Calculated properties

According to HSEsol, vacancy-ordered double perovskite Cs2TeBr6 (Fm-3m) has an enthalpy of formation of -1.18 eV per atom.